Task: estimate the PBEsol+SOC result for Mn incorporated on the Co sublattice in trigonal Co₂BaF₆ (P-31m) (1 in 6).
Answer: net spin magnetization integrated over the cell 19.98 Bohr magnetons, maximum local spin moment 4.546 Bohr magnetons and max. abs. orbital moment on a single atom 0.158 Bohr magnetons